First-principles data

neutral aqueous hydrolysis of SiF3–N(CH3)2 (a cluster mimicking SiCN) at the Si–N bond, neat H₂O, associative path, 3 added explicit H₂O
functional: r²SCAN-D4/SMD//B3LYP-D4
remark: this method missed its lab check
Gibbs energy of the product complex relative to the separated reactants (25 °C): -107.7 kJ/mol

clean Mo(110) surface, surface Mo atom (bonded to 10 Mo, and to 2 F of the adsorbate; level with the adsorbate-free surface's top heavy atom; one of 2 alike) beside reacted SF4 (split into S (on Mo) and 4 × F (on Mo)), θ = 0.89 nm⁻²
functional: RPBE ΔSCF on r²SCAN+rVV10 geometries
remark: its lab check passed, but had no case like this; other products may be lower
core-level Mo 3d5/2 binding energy (from the Fermi level, calibrated to one measured line): 227.90 eV
core-level Mo 3d5/2 binding-energy shift (relative to the substrate's own line): 0.00 eV

α-cristobalite SiO2(101) surface with 4.9 single silanol groups per nm², F atom (in a molecule with no bond to the surface; bonded to I; F-I 1.89 Å; one of 4 alike) of intact adsorbed IF5, θ = 0.61 nm⁻²
functional: PBEsol ΔSCF on r²SCAN+rVV10 geometries
remark: its lab check passed, but had no case like this
core-level F 1s binding energy (from the vacuum level of the adsorbate-free surface, calibrated to one measured line): 691.55 eV

amorphous Ga-Zn oxide (Ga:Zn = 1:5), O atom (bonded to 4 Zn; 2.99 Å from the defect) at an O vacancy (charge +2; the missing O was bonded to 4 Zn; nearest metals Zn at 2.1 Å, Zn at 2.6 Å, Zn at 2.7 Å, Zn at 2.8 Å and Zn at 3.4 Å)
functional: r2SCAN meta-GGA
remark: not checked against measurements; a learned potential made the glass; without the cell's charged background, about 0.2 eV higher per unit of positive charge; with the core hole its sign may differ
initial-state O 1s binding-energy shift (relative to its element's mean in the defect-free film): 0.36 eV
initial-state O 1s binding-energy shift (relative to the same atom without the defect): 0.45 eV

HfZrO4 (Pc), C on O's site next to La on Zr's site, polar orthorhombic phase, Hf and Zr in alternate (001) planes, charge 0, at a 3-fold site of O, C1 symmetry
functional: HSE06 at r²SCAN's lattice
bond length C-O (at the defect): 1.427 Å

zinc-blende GaAs (F-43m), Se on As's site next to a vacancy of Ga, charge 0, spin 1, about Cs symmetry, nucleus: As with 3 Ga at 2.44 to 2.47 Å, 3.63 Å from the atom with the most spin
functional: r²SCAN on HSE06 geometries
remark: the ground state is unsure; the isotropic part lacks core polarization; in a test radical the isotropic part was over 25% off the all-electron value
isotropic ⁷⁵As hyperfine coupling a: 213 MHz
axial ⁷⁵As hyperfine coupling b (A∥ = a + 2b): 32.5 MHz

nickel (Ni) (#225), [100] tensile deformation with full transverse and shear relaxation
functional: GGA-PBEsol
remark: past the first instability in PBEsol
distance between the Ni-Ni neighbours that the load stretches most (at 45% tensile strain): 2.985 Å

AlN(10-10), with one NH2 on each top Al and one H on each top N, band of the N-H stretch of weakly hydrogen-bonded NH bonded to Al and Hf (one mode per cell) at the reacting site after the step N-H* + Hf(NEtMe)4 → N-Hf(NEtMe)3* + HNEtMe, 0.9 nm² cell
functional: GGA-PBEsol
remark: the product may have lower forms
mean length of the stretching bonds: 1.036 Å

DB_In (back bonds to 2 P + 1 O) near the Al2O3/InP interface on the In-terminated (001) face of InP, 0.5 Å into the InP from interface 1, the upper cation-terminated (001) face of InP against Al2O3, total charge +1, reaction: In-H → bare In + H in a nearby bond
functional: HISS
remark: one path at one site in one model; the bonds that change differ from those named; not checked against measurements
reverse barrier: 0.76 eV

sapphire (alumina), interstitial Ta, net spin moment: 2 μB for charge -1, 1 μB for charge -2, metastable defect configuration for charge -2
functional: HISS
remark: one charge is never the lowest (negative U); the spin is unsure; such values missed their lab check
vertical emission energy if radiative (electron capture at charge -1): 0.44 eV
vertical photoionization energy (electron release from charge -2): 2.78 eV
vertical emission energy if radiative (hole capture at charge -2): 6.66 eV
vertical photoionization energy (hole release from charge -1): 9.00 eV

monoclinic zirconia, Ni-on-Zr substitution, net spin moment: 2 μB for charge +2, 1 μB for charge +1, metastable defect configuration for charge +2
functional: HISS
remark: the same atoms are lower as another defect; a lower electronic state was found; the carrier changes its orbital on the way; the host also self-traps holes; such barriers missed their lab check, and real ones can be far lower
Marcus capture barrier (hole capture at charge +1): 0.05 eV

β-Si3N4(0001) terminated with 6.0 NH2/nm² and 6.0 NH/nm², etch step (*N)2(*NH)Si(NH2) + HI(g) → (*N)2(*NH)SiI + NH3(g) (HI replacing NH2), in-plane supercell area: 1.50 nm2
functional: rev-vdW-DF2//r²SCAN+rVV10
remark: not checked against measurements; a proton is already shared or passed in the adsorbed state
adsorption energy before reaction (negative if bound): -1.12 eV

amorphous In-Zn oxide (In:Zn = 1:3), Zn atom (bonded to 4 O at 1.93 to 2.10 Å), defect-free, quenched sample 6
functional: HSE06 on r²SCAN geometries
remark: such values missed their lab check; a learned potential made the glass
quadrupole coupling C_Q of ⁶⁷Zn: 22.7 MHz

AlGa7As8 (#216), interstitial P, ordered phase of the alloy, optimal growth conditions for incorporation, P chemical potential -0.24 eV relative to its elemental reference
functional: r²SCAN with HSE06 band edges
remark: a lower state may be missing; not checked against measurements
formation energy with Fermi level at valence band top (charge +1): 2.93 eV
formation energy with Fermi level at valence band top (charge 0): 3.65 eV
formation energy with Fermi level at valence band top (charge -1): 4.50 eV
formation energy with Fermi level in mid gap: 3.65 eV

gas-phase dissociation SbCl3(PMe3)⁺ (in loosely held pieces) → SbCl2(PMe3) + Cl⁺
functional: ωB97M-V//ωB97X-D3(BJ)
remark: not checked against measurements
dissociation energy at 0 K: 8.55 eV

the reaction RhCl(PF3)2* → RhCl(PF3)* + PF3* on Rh(100)
functional: r²SCAN+rVV10//rev-vdW-DF2
remark: this method puts whole depositions too far uphill; a bond is so stretched that an adsorbate may be little more than its pieces
reaction energy (each species adsorbed separately): -0.18 eV

the reaction SiHCl3* → SiCl3* + H* on Si-terminated NiSi2(111) precovered with 15.6 Si per nm², 1.15 nm² cell
functional: rev-vdW-DF2
Si-H distance in the transition state (breaking bond): 1.64 Å
magnitude of the transition state's imaginary frequency (rigid slab): 69 cm-1
net Bader charge on the adsorbate in the transition state: -0.38 e
zero-point correction to the forward barrier: -0.09 eV

diamond (Fd-3m) with Tl on 1.56% of the C sites (2.8×10²¹ cm⁻³), periodic array of neutral dopants, at the undoped r2SCAN lattice, no spin-orbit coupling
functional: r2SCAN meta-GGA
remark: not checked against measurements; the valence band edge is ill-defined
shift on doping of the lowest level into which the valence band edge splits (majority spin): -0.699 eV
spectral weight of the lowest level into which the valence band edge splits (majority spin): 62 %
shift on doping of the second-lowest level into which the valence band edge splits (majority spin): 1.198 eV
spectral weight of the second-lowest level into which the valence band edge splits (majority spin): 32 %

cubic Y2O3 (Ia-3), Hf on Y's site next to interstitial O, charge -2, C1 symmetry, local vibrational mode: the 2nd highest of 3
functional: r2SCAN meta-GGA
remark: its lab check passed, but had no case like this; may lie within the host's longitudinal optical band
isotope shift of the harmonic wavenumber (¹⁸O in place of ¹⁶O at the defect's O): -4.7 cm-1
isotope shift of the harmonic wavenumber (¹⁸O in place of ¹⁶O at an O 2.50 Å from the defect's O): -7.8 cm-1

WAl5 (#182), interstitial N adjacent to a missing Al atom, vacancy on the 2b Al site, in a hole beside the vacant site
functional: RPBE
remark: not checked against measurements; probably only metastable against splitting into two defects
formation energy relative to that of N's most stable site (extreme Al-rich limit, where a native defect costs no energy): 1.98 eV
formation energy relative to that of N's most stable site (extreme W-rich limit, where a native defect costs no energy): 1.50 eV
formation energy relative to that of N's most stable site (chemical potentials midway between their two extremes): 1.74 eV

an O vacancy with added N near the interface of amorphous HfO2 on amorphous In3GaZn2O8, 0.5 Å into the amorphous In3GaZn2O8 from interface 2
functional: HISS
remark: one site in one model; a metastable level in HSE06; the glass itself may hold the carrier; includes a wider rearrangement of the stack; the same calculation in HSE06 missed its lab check
transition level above valence band of amorphous In3GaZn2O8 (+4/+3): 2.36 eV

Ti_Zr in the TiN(001)/a-ZrO2/TiN(001) stack with 5.2 excess O per nm², 2.3 angstrom from the electrode's outer atomic plane at interface no. 1, bonding partners 1 N and 6 O, 8.6×10¹³ per square centimetre
functional: r2SCAN meta-GGA
remark: one site in one model; includes a wider rearrangement of the stack; only its sign was checked against measurements
shift of the electron barrier (positive if the effective work function rises): 0.03 eV

pristine tetragonal SrTiO3(001) with TiO2 termination, etch step *TiCl + HCl(g) → *TiCl-Cl + H (on 1 O) (HCl splitting its H-Cl bond; once the site has reacted with 1 HCl), in-plane supercell area: 1.21 nm2
functional: r²SCAN+rVV10
zero-point correction to the adsorption energy before reaction: 0.02 eV

an O vacancy near the interface of SiO2 on the polar faces of Al0.25Ga0.75N, 5.6 Å into the amorphous SiO2 from interface 1, the metal face, (0001), of Al0.25Ga0.75N against SiO2, at a site bonded to 2 Si
functional: HSE06 hybrid DFT
remark: one site in one model
net spin moment (charge state +1): 1 μB
shortest distance across the vacancy, Si-Si (charge state +1): 5.11 Å
largest Hirshfeld spin of one atom, on Si (charge state +1): 0.67 μB

the N-terminated rock-salt TaN(111) / fcc Cu(111) junction, listed from the bottom up, matched at 9:13 surface cells, strained by up to 1.2%, each crystal's close-packed rows turned from the last one's by 14°
functional: GGA-PBEsol
remark: the same calculation in r2SCAN missed its lab check; an idealized interface; a layer is distorted or partly rebuilt; this functional has a lower form; counted to the lower form of the bare face
work of adhesion (between the lower TaN and the upper Cu): 1.19 J/m²

gas-phase ion-pair formation e⁻ + NiMe2(cod) → NiMe2⁻ + cod⁺ + e⁻, cod: 1,5-cyclooctadiene
functional: PBE0-D3(BJ)//ωB97X-D3(BJ)
remark: not checked against measurements
thermochemical threshold energy at 0 K: 8.30 eV

one-layer AlGaSeTe2 sheet isostructural with α-In2Se3, atomic layers Te-Al-Se-Ga-Te counted from the bottom, relaxed from polar initial positions, fourfold metal on the lower side, sixfold on the upper
functional: r2SCAN meta-GGA
remark: not checked against measurements; the polar form is unstable; another form is lower than the polar one
valence band maximum relative to the vacuum above: -5.728 eV
conduction band minimum relative to the vacuum above: -4.828 eV

short-circuited TiN(111)/HfO2(001)/TiN(111) capacitor with a polar Pca2_1 film and Ti-terminated electrodes, 8 cation planes thick, rock-salt TiN strained to fit the film, abrupt single-domain model, polarization counted from cubic fluorite, with 1/2 O removed and 1/2 N added for each outermost cation at its top interface, polarized toward the top interface
functional: RPBE on r²SCAN+rVV10 geometries
remark: not checked against measurements; a band edge is near the Fermi level in r2SCAN+rVV10, so carriers may spill into the film; electrons in the film probably pin an interface's barrier
shift of the top interface's electron barrier from the stoichiometric interface's: -0.93 eV

substitutional gallium on an ruthenium site in a-Ru70Ta30, site-averaged
functional: PBEsol on r²SCAN geometries
remark: not checked against measurements; a learned potential made the glass; sites were chosen for an easy hop of the host's atom
binding energy to a neighbouring Ru vacancy (positive if they attract): 0.27 eV
barrier to hop into a neighbouring Ru vacancy: 0.15 eV

(001)-oriented polar orthorhombic HfO2 (space group Pca2_1) between short-circuited (110)-oriented tungsten electrodes, 8 cation planes thick, bcc W strained to fit the film, abrupt single-domain model, polarization counted from cubic fluorite, with 1/2 O added for each outermost cation at its top interface, polarized away from the top interface
functional: HSE06 band edges on the r²SCAN+rVV10 line-up
remark: this method missed its lab check
electron barrier (interface that the polarization points away from): 2.45 eV
electron barrier (interface that the polarization points toward): 2.76 eV
hole barrier (interface that the polarization points away from): 3.70 eV
hole barrier (interface that the polarization points toward): 3.39 eV

clean GaSb(110) surface, reaction PH2C(CH3)3(g) → PHC(CH3)3* + H* (dissociative adsorption; PHC(CH3)3 goes to the Ga atom and H to the Sb atom) at two bonded surface atoms (bare Ga and bare Sb), 1.58 nm² simulation cell
functional: r²SCAN+rVV10
length of the new P-Ga bond in the product: 2.34 Å
length of the new H-Sb bond in the product: 1.70 Å

SiH2Cl2* → SiHCl2* + H* on Si-terminated PtSi(011) (b < a < c) with 5.1 F nm⁻² preadsorbed, periodic surface cell of 1.58 square nanometres
functional: optB88-vdW//rev-vdW-DF2
remark: the same calculation in rev-vdW-DF2 missed its lab check on clean surfaces' barriers
activation barrier from the adsorbed reactant: 0.57 eV
reverse activation barrier from the separately adsorbed products: 0.52 eV